- cristobalite-type boron orthophosphate, gap: HSE06, wavelength: 589, thickness: 500: an independent-particle absorption spectrum (r²SCAN, shifted to HSE06's gap) calculated height of the onset of absorption above the band gap 0.98 eV, refractive index at 589 nm 1.59, birefringence at 589 nm 0.013; vs experiment: refractive index 1.597 (high-cristobalite type, at 589 nm, mean index), size of the birefringence 0.0052 (at 1014 nm)